Calculated properties

HISS predicts that an O vacancy near the interface of SiO2 on the polar faces of 4H-SiC (model 3) (2.7 Å into the amorphous SiO2 from interface 1, the Si face, (0001), of 4H-SiC against SiO2, at a site bonded to 2 Si) (remark: one site in one model; the same calculation in HSE06 missed its lab check) has a +2/0 CTL referenced to the 4H-SiC VBM of 0.97 eV.
r2SCAN predicts that a near-interface carbon interstitial in Al$_{2}$O$_{3}$/4H-SiC(0001) (depth 3.1 Å in the amorphous Al$_{2}$O$_{3}$ from interface 1 with the Si-face (0001) 4H-SiC, bonds to 1 Al and 2 O when charged +2, to 4 Al when charged -4) (remark: one site in one model; its depth differs with its charge; the same calculation in HSE06 missed its lab check) has a +2/0 CTL referenced to the 4H-SiC VBM of 0.55 eV.